Computed values

Ba2LaReO6 [Fm-3m, cubic] by r2SCAN -> volume-normalized absorption cross section of a small nanosphere in water (400–700 nm) 0.39 μm²/μm³, volume-normalized absorption cross section of a small nanosphere in water (700–1350 nm) 0.75 μm²/μm³